Within r2SCAN, VMoPt4 [P4/mmm] is found to have a field gradient Vzz (V) of -0.93 ×10²¹ V/m², a quadrupole coupling size (V) of 1.17 MHz and a highest NQR line (V) of 0.251 MHz.
AgAuO2 [P2_1/c] was studied in r2SCAN, where its field gradient Vzz (Au) equals 14.4 ×10²¹ V/m², its field gradient's asymmetry (Au) equals 0.20, its quadrupole coupling size (Au) equals 191 MHz and its highest NQR line (Au) equals 96.0 MHz.